When zirconium nitride (ZrN) (Fm-3m, No. 225) (using the TiN cell parameters) is calculated with GGA-PBE (remark: without LO-TO splitting), the highest zone-center phonon frequency is 714 cm-1.
We ran GGA-PBEsol on ordered ZnZr$_{0.5}$Ti$_{0.5}$O$_3$ (C2/m, No. 12) ((001) plane strained biaxially by -2%) and found that its calculated band gap is 2.28 eV.
We ran MACE-MPA-0 (machine-learned potential) on manganese nickel silver phosphide (Mn$_3$Ni$_2$AgP$_3$) (Amm2, No. 38) and found that its formation energy is -0.29 eV/atom.
We ran PBE+D3(BJ) on Ga4SbAs3 (P-43m) and found that its volume is 24.6 Å³/atom.
We ran PW91 on an atomically thin sheet of ordered W$_{0.5}$Mo$_{0.5}$Te$_2$ (strained +4% along both in-plane axes) and found that its energy relative to the unstrained cell is 41.59 meV/atom and its mean in-plane stress, positive in tension is 3.810 N/m.
We ran GGA-PBE on ordered In$_{0.2}$Ga$_{0.2}$Al$_{0.6}$As (R3m, No. 160) ((0001) in-plane biaxial strain of +1.5%, no out-of-plane cell relaxation) and found that its energy relative to the unstrained cell is 5.103 meV/atom and its mean in-plane stress, positive in tension is 2.131 GPa.
When an atomically thin sheet of tantalum tungsten sulfide (TaWS$_4$) (-1.5% in-plane uniaxial strain perpendicular to the shortest lattice vector) is calculated with MACE-MPA-0 (machine-learned potential), the lowest optical phonon at the zone centre (negative if imaginary) is 74.82 cm⁻¹.
We ran Stillinger-Weber (force field) on ordered Hg$_{0.8}$Zn$_{0.2}$S (R3m, No. 160) ((10-10) plane strained biaxially by -0.8%) and found that its volume is 23.8 Å³/atom.
When Ga5AlP6 (Cm) (+1.5% biaxial strain in the (001) plane) is calculated with GGA-PBEsol, the longest distance from Ga to its first shell of neighbours is 2.382 Å and the strain normal to the (001) plane is -1.111 %.
When intermetallic HfNbNi$_6$ (P-6m2, No. 187) is calculated with MACE-MPA-0 (machine-learned potential), the bulk modulus is 205 GPa.
When ScAlO3 (R-3c) (at 15 GPa) is calculated with AM05 (remark: doubtful: the differences between the cells may be largely numerical noise or rounding), the mean electron effective mass is 2.04 m_e.
We ran LDA on copper chloride (Cu$_2$Cl$_3$) (R-3c, No. 167) and found that its formation energy is -0.64 eV/atom.
When ordered AlP$_{0.5}$As$_{0.5}$ (R3m, No. 160) is calculated with MACE-MPA-0 (machine-learned potential), the bulk modulus is 91 GPa.
We ran SCAN on c-HfO$_2$ and found that its formation energy is -3.84 eV/atom. Measurements on HfO2 (monoclinic, P21/c) find a formation enthalpy of -1144.7 kJ/mol (298 K).
When Hf1 S1 Se1 (P3m1, No. 156) is calculated with LDA, the volume is 22.0 Å³/atom.
We ran SevenNet-l3i5 (machine-learned potential) on ordered Mg$_{0.5}$Cd$_{0.5}$S$_{0.75}$Se$_{0.25}$ (P3m1, No. 156) and found that its shear modulus (Hill average) is 16.14 GPa, its Young's modulus (Hill average) is 43.75 GPa, its elastic constant C11 is 73.74 GPa, its elastic constant C12 is 42.46 GPa, its elastic constant C13 is 35.19 GPa and its elastic constant C33 is 79.53 GPa.